{"formula": "1T-SnSe₂", "sg": "P-3m1", "case": "neutral Se-on-Sn antisite (Se_Sn), 27-atom cell, Sn-rich", "xc": "SevenNet-0+D3(BJ) (machine-learned potential)", "defect formation enthalpy ΔH_f [eV]": 2.4}
{"formula": "rhombohedral Si₃C(11-20) surface", "sg": "R3m", "case": "6.8 Å film", "xc": "Tersoff (force field)", "surface energy σ [J/m^2]": 1.2}
{"formula": "L1₂-ordered AgPd₃", "xc": "MACE-MPA-0 (machine-learned potential)", "K_0 [GPa]": 128}
{"formula": "tetragonal Hf₂Au", "sg": "I4/mmm", "case": "neutral Hf vacancy (V_Hf), under -0.75% of biaxial strain in the (001) plane, 27-atom cell", "xc": "GGA-PBEsol", "density of states within about 0.4 eV of the Fermi energy [states/eV per atom]": 0.648}